According to r²SCAN, BiInO3 in Pna21 has an ε_static (point-charge screening) of 38.7.
At the r²SCAN+rVV10 level, SrPb3S4 in P4/mmm shows an ε_static (point-charge screening) of 128.7.
According to r²SCAN, CoSi3P3 in P2_1 has an ε_static (point-charge screening) of 19.6.
At the r²SCAN+rVV10 level, Mg3ZnTe4 in P-43m shows an ε_static (point-charge screening) of 8.0.
At the r²SCAN level, ordered Sr0.8Ca0.2O in I4/m shows an ε_static (point-charge screening) of 19.1.
At the r²SCAN level, Ga2SiS in I-42d shows an ε_static (point-charge screening) of 13.9.
According to r²SCAN, Cs2Sn2O3 in I2_13 has an ε_static (point-charge screening) of 8.4.
At the r²SCAN+rVV10 level, K2ZnTe2 in Ibam shows an ε_static (point-charge screening) of 7.8.
At the r²SCAN level, La2CuS4 in P2_1/c shows an ε_static (point-charge screening) of 22.3.
According to r²SCAN, LiSmO2 in P2_1/c has an ε_static (point-charge screening) of 17.2.
According to r²SCAN, KCuZrS3 in Cmcm has an ε_static (point-charge screening) of 28.2.
According to r²SCAN, HoScO3 in Pnma has an ε_static (point-charge screening) of 25.3.
At the r²SCAN level, LiGaGe2Se6 in Cc shows an ε_static (point-charge screening) of 9.0.
According to r²SCAN+rVV10, KGaTe2 in I-42d has an ε_static (point-charge screening) of 10.9.
According to r²SCAN, CsGaS3 in P2_1/c has an ε_static (point-charge screening) of 8.1.
At the r²SCAN level, ZnGeAsP in Cc shows an ε_static (point-charge screening) of 13.5.